Calculated properties

Compound & Symmetry & Method & Computed band gap [eV] \\
\hline
InMo3 & Fm-3m & GGA-PBEsol & 0.00 \\
InYAl2N4 & Pmm2 & PBE0 & 2.22 \\